Computed values

formula, space group, case, functional, remark, result
ScPtIn2, "Cmcm, orthorhombic", -, DFT-r2SCAN, -, cell volume per atom 21 Å3/atom
CaCu2Ge(10-10) slab, "P63/mmc, hexagonal", 10.7-Å-thick slab, DFT (LDA), doubtful: it includes the strain energy of another functional's geometry, surface formation energy 1.4 J m-2
LaPd8In2, "P-1, triclinic", -, DFT-r2SCAN, -, cell volume per atom 17 Å3/atom
kieserite-type H2MnSeO5, -, "neutral missing hydrogen atom, periodic cell with 36 atoms", DFT-r2SCAN, not the ground state, average outward relaxation of the first-neighbor shell around the defect 0.325 Å; max. displacement of host atoms 0.429 Å
Zr3N4(11-20) slab, "R-3m, rhombohedral", 8.5-Å-thick slab, DFT-HSE06, -, surface formation energy 2.1 J m-2
YFBr2, -, "neutral missing bromine atom in a sheet, pure-element reservoirs, 36-atom supercell", AM05, doubtful: it includes the strain energy of another functional's geometry, ΔEf 4.0 eV
CaPtGa2(010) slab, "Cmcm, orthorhombic", 10.1-Å-thick slab, DFT-PBEsol, -, vacuum work function 2.8 eV
Y2RhSn, "P21/m, monoclinic", -, DFT-r2SCAN, -, ΔHf -0.9 eV/atom
sinoite (Si2N2O), -, "oxygen-site antimony, dopant: Sb, 25%", TM, -, net spin magnetization integrated over the cell 1 μB; largest local spin magnetic moment μ_spin 0.343 μB
Pt2Ag(10-10) slab, "P-3m1, trigonal", 11.9-Å-thick slab, HISS, doubtful: it includes the strain energy of another functional's geometry, surface formation energy 1.6 J m-2
InGa6As6Sb, Cm, "neutral Ga vacancy (site 3 of 6), 42-atom cell", DFT-HSE06, doubtful, net spin magnetization integrated over the cell 1 μB; largest local spin magnetic moment μ_spin 0.210 μB
BaWO4, C2/c, "Si substituting for O, 1 in 16", OFR2, "doubtful: the cells may differ in a second way, such as a distortion that only some of them made, so their differences needn't come from the stated change", net spin magnetization integrated over the cell 2 μB; largest local spin magnetic moment μ_spin 0.424 μB